Computed values

| Compound | Space group | System | observed | Functional | Remark | Result |
|---|---|---|---|---|---|---|
| fcc Cu | - | - | density 8.92 g/cm³ (fcc, 298 K) | PBEsol | doubtful | mass density 9.302 g/cc |
| WMoO6 | P2_1 | (001) plane strained biaxially by -2% | - | PBEsol | - | E_strained − E_unstrained 2.954 meV per atom; average in-plane stress (tensile positive) -2.263 GPa |